Calculated properties

fluorinated monoclinic HfO2(-111), with 18.3 F per nm², after 2.3 exchanges per nm² of O for 2 F, one impact of a neutral 25 eV Ar atom, incident along the normal, on a line that passes 1.32 Å from F 1.0 Å above the top and 0.56 Å from Hf 0.5 Å below the top, slab at 0 K, depths below the host's highest atom, negative above it by r2SCAN molecular dynamics (remark: one trajectory, not a mean) => distance from the projectile to its nearest atom (at 1.2 fs) 3.23 Å, distance from the projectile to its nearest atom (at 7.1 fs) 2.66 Å, distance from the projectile to its nearest atom (at 13 fs) 2.14 Å, distance from the projectile to its nearest atom (at 19 fs) 1.82 Å, distance from the projectile to its nearest atom (at 26.9 fs) 1.98 Å, distance from the projectile to its nearest atom (at 32.9 fs) 1.78 Å
bare TiN(100), one impact of a neutral 25 eV Ar atom, incident along the normal, aimed at a point 0.1 Å from the middle of the widest gap between the top atoms, on a line that passes 1.40 Å from N at the top and 1.58 Å from N at the top, slab at 0 K, depths below the host's highest atom, negative above it by r2SCAN molecular dynamics (remark: one trajectory, not a mean) => distance from the projectile to its nearest atom (at 1.2 fs) 4.07 Å, distance from the projectile to its nearest atom (at 7.1 fs) 3.47 Å, distance from the projectile to its nearest atom (at 13 fs) 2.89 Å, distance from the projectile to its nearest atom (at 19 fs) 2.36 Å, distance from the projectile to its nearest atom (at 25.5 fs) 1.98 Å, distance from the projectile to its nearest atom (at 32.4 fs) 1.81 Å
unpassivated a-Al2O3, one impact of a neutral 25 eV Ar atom, incident at 90° to the surface plane, undeflected path 0.83 Å from O and 1.21 Å from Al, respectively 1.5 and 1.9 Å beneath the highest host atom, depth positive below that atom, target temperature 0 K by r2SCAN molecular dynamics (remark: one trajectory, not a mean; a learned potential made the glass) => distance from the projectile to its nearest atom (at 1.2 fs) 3.33 Å, distance from the projectile to its nearest atom (at 7.1 fs) 2.71 Å, distance from the projectile to its nearest atom (at 13.1 fs) 2.13 Å, distance from the projectile to its nearest atom (at 19.7 fs) 1.75 Å, distance from the projectile to its nearest atom (at 21.2 fs) 1.74 Å, distance from the projectile to its nearest atom (at 30.4 fs) 1.80 Å
silicon (100) (clean p(2×2) buckled-dimer starting surface, added fluorine coverage 13.5 nm⁻²), one impact of a neutral 25 eV Cl atom, along the surface normal, aiming point 0.1 Å from the uppermost Si atom, trajectory missing F 0.8 Å above the top by 1.30 Å and F 0.6 Å above the top by 1.50 Å, 0 K slab, depth d > 0 below the host's highest atom, d < 0 above it by r2SCAN molecular dynamics (remark: one trajectory, not a mean) => distance from the projectile to its nearest atom (at 0.8 fs) 3.27 Å, distance from the projectile to its nearest atom (at 6.1 fs) 2.71 Å, distance from the projectile to its nearest atom (at 11.5 fs) 2.19 Å, distance from the projectile to its nearest atom (at 17 fs) 1.80 Å, distance from the projectile to its nearest atom (at 23.2 fs) 1.50 Å, distance from the projectile to its nearest atom (at 27.9 fs) 1.71 Å
rearranged form of bare β-Si3N4(0001), one impact of a neutral 50 eV Ar atom, incident along the normal, aimed at a point 0.1 Å from the middle of the widest gap between the top atoms, on a line that passes 0.24 Å from N 1.7 Å below the top and 1.54 Å from Si 1.9 Å below the top, slab at 0 K, depths below the host's highest atom, negative above it by r2SCAN molecular dynamics (remark: one trajectory, not a mean) => distance from the projectile to its nearest atom (at 38.7 fs) 2.24 Å, distance from the projectile to its nearest atom (at 83.9 fs) 2.32 Å, distance from the projectile to its nearest atom (at 150.9 fs) 2.49 Å, distance from the projectile to its nearest atom (at 201.3 fs) 2.63 Å, distance from the projectile to its nearest atom (at 229.1 fs) 3.35 Å
Si0.5Ge0.5(100)-(2×1), with one Cl on each dimer atom, one impact of a neutral 50 eV Ar atom, incident along the normal, on a line that passes 1.58 Å from Cl 1.9 Å above the top and 1.82 Å from Si 2.5 Å below the top, slab at 0 K, depths below the host's highest atom, negative above it by r2SCAN molecular dynamics (remark: one trajectory, not a mean) => distance from the projectile to its nearest atom (at 0.8 fs) 3.66 Å, distance from the projectile to its nearest atom (at 5 fs) 3.09 Å, distance from the projectile to its nearest atom (at 9.2 fs) 2.56 Å, distance from the projectile to its nearest atom (at 13.5 fs) 2.10 Å, distance from the projectile to its nearest atom (at 17.9 fs) 1.84 Å, distance from the projectile to its nearest atom (at 22.6 fs) 1.90 Å
amorphous SiO2 covered with Si-CH3 at 4.1 per 100 Å², one impact of a neutral 35 eV Ar atom, θ_i = 0°, impact parameters 0.98 Å to H (1.2 Å above the top) and 1.54 Å to H (1.4 Å above the top), T = 0 K, depth zero at the host's topmost atom and positive inward by r2SCAN molecular dynamics (remark: one trajectory, not a mean; a learned potential made the glass) => distance from the projectile to its nearest atom (at 36.3 fs) 1.91 Å, distance from the projectile to its nearest atom (at 40.5 fs) 1.83 Å, distance from the projectile to its nearest atom (at 91.6 fs) 2.66 Å, distance from the projectile to its nearest atom (at 221.8 fs) 2.54 Å, distance from the projectile to its nearest atom (at 327.3 fs) 2.40 Å, distance from the projectile to its nearest atom (at 485.2 fs) 3.42 Å
bare Cu(100), one impact of a neutral 50 eV Ar atom, incident along the normal, on a line that passes 0.95 Å from Cu at the top and 1.75 Å from Cu at the top, slab at 0 K, depths below the host's highest atom, negative above it by r2SCAN molecular dynamics (remark: one trajectory, not a mean) => distance from the projectile to its nearest atom (at 0.8 fs) 3.98 Å, distance from the projectile to its nearest atom (at 5 fs) 3.36 Å, distance from the projectile to its nearest atom (at 9.2 fs) 2.74 Å, distance from the projectile to its nearest atom (at 13.4 fs) 2.14 Å, distance from the projectile to its nearest atom (at 17.7 fs) 1.60 Å, distance from the projectile to its nearest atom (at 21.7 fs) 1.36 Å